{"formula": "TiTe2", "sg": "Pbcn", "lab value": "TiTe2 (P-3m1): density = 6.28 g/cm³", "xc": "r²SCAN", "calculated density [g/cm^3]": 6.074, "average nearest-neighbor distance [Å]": 2.704, "cell length a [Å]": 6.161, "unit-cell parameter b [Å]": 7.979, "lattice constant c [Å]": 6.742, "mean Ti–neighbor distance (6 nearest neighbors) [Å]": 2.766}
{"formula": "SrIn2I4", "sg": "C2/m", "xc": "r²SCAN", "remark": "without LO-TO splitting", "highest-frequency Γ mode without LO–TO splitting [cm⁻¹]": 131}